Simulation summary

Mn replacing Al at the coincidence heterointerface of RuAl(110) and the N-terminated (111) face of TiN, area per solute 1.64 nm², supercell with 13:21 surface cells, rotation angle 11.3°, in-plane strains in TiN of 1.7% and -1.2% by RPBE (remark: not checked against measurements; an idealized interface, with no sites tried inside the TiN) -> impurity segregation energy at the most favourable site with respect to a substitutional lattice site in bulk RuAl (negative = exothermic) -0.02 eV
Ni-for-Al substitution at the CSL interface of RuAl(110) and 3C-SiC(111) (Si-terminated), area per solute 1.64 nm², supercell with 13:20 surface cells, rotation angle 16.1°, in-plane strains in SiC of 0.8% and -1.3% by RPBE (remark: not checked against measurements; an idealized interface, with no sites tried inside the SiC) -> impurity segregation energy at the most favourable site with respect to a substitutional lattice site in bulk RuAl (negative = exothermic) -0.75 eV
Al-substituting Mn at the [001] symmetric tilt Σ5 (210) grain boundary in CsCl-type RuAl, solute swapped for an Al atom 3.5 Å from the plane of the boundary, one per 1.19 nm² of boundary area by r²SCAN (remark: not checked against measurements) -> energy of the segregated solute minus that of the solute on a substitutional site in bulk RuAl 0.06 eV
substitutional Ta on Ru sites at the RuAl(110)/O-terminated α-quartz SiO2(0001) coincidence interface, solute occupying the most open Ru site, one per 1.26 nm², surface cells matched 10:6, rotated by 0°, SiO2 strained 1.1% and -1% by r²SCAN (remark: not checked against measurements; an idealized interface, with no sites tried inside the SiO2; the partner has distorted; may not be fully relaxed; the host has moments that may be an artifact; the interface was relaxed in a higher electronic state) -> energy of the segregated solute minus that of the solute on a substitutional site in bulk RuAl -1.06 eV